DFT results

We ran rev-vdW-DF2 on Ta10VMo (I4/mmm) and found that its DOS within ~0.4 eV of E_F is 1.288 states/eV per atom.
We ran LDA on B2 RuTi (Pm-3m) and found that its DOS within ~0.4 eV of E_F is 0.298 states/eV per atom.
We ran HSEsol+SOC on Zr₃PdAu₅Al₃ (Imm2) and found that its DOS within ~0.4 eV of E_F is 0.240 states/eV per atom.
When Ir₄Co (I4/m) is calculated with AM05, the DOS within ~0.4 eV of E_F is 1.129 states/eV per atom, the spin polarization ratio near the Fermi energy is -1.82 % and the maximum spin magnetic moment on a single atom is 1.103 μ_B.
When Sc4Nb4Sn3Ge (I4mm) is calculated with AM05, the DOS within ~0.4 eV of E_F is 0.803 states/eV per atom.
We ran LDA on Hf₈Rh₂AgAu (I4/mmm) and found that its DOS within ~0.4 eV of E_F is 0.597 states/eV per atom and its enthalpy of mixing ΔH_mix from the P4/mmm end members Hf₄RhAu and Hf₄RhAg is -1.653 meV atom⁻¹.
When NbWMo₃ (Cmcm) is calculated with PBEsol (remark: doubtful: it relaxed to a cell whose proportions differ from the given one's by over 8%), the DOS within ~0.4 eV of E_F is 0.487 states/eV per atom, the highest zone-center phonon frequency of the computed cell is 266.5 cm-1 and the enthalpy of mixing ΔH_mix from the I4/mmm end members W₂Mo₃ and Nb₂Mo₃ is -16.67 meV atom⁻¹.
When PdPtZn10 (C2/m) is calculated with HSE06, the DOS within ~0.4 eV of E_F is 0.210 states/eV per atom and the highest zone-center phonon frequency of the computed cell is 207.5 cm-1.